compound, space group, method, D_calc [g cm⁻³]
TiCo4Si2, P42/mnm, r²SCAN, 6.68
europium palladium antimonide (EuPd2Sb2), P4/nmm, r²SCAN, 8.81